monoclinic RuAsTe (P2_1/c) | r²SCAN | ⟨d⟩ from the Te site to its 4 NNs: 2.612 angstrom
Co2SbAsTe2 (P21) | HSE | ⟨d⟩ from the Te site to its 4 NNs: 2.597 angstrom
monoclinic Rh4As4Te3S (Cm) | r²SCAN | ⟨d⟩ from the Te site to its 4 NNs: 2.611 angstrom